interstitial C near the interface between nitrided SiO2 and the polar faces of 4H-SiC, 5.6 Å into the amorphous SiO2 from interface 2, the C face, (000-1), of 4H-SiC against nitrided SiO2, bonded to 2 O + 1 Si at charge +2, bonded to 1 O + 2 Si at charge -2 by TASK (remark: one site in one model; one charge is only metastable; includes a wider rearrangement of the stack; its rebonding leaves an atom further out short of a bond; involves a charge that breaks a bond of the interface's own; the defect moves or rebonds away from this site; not converged with the cell's size; the same calculation in HSE06 missed its lab check) => -1/-2 trap level above the valence band edge of 4H-SiC 3.20 eV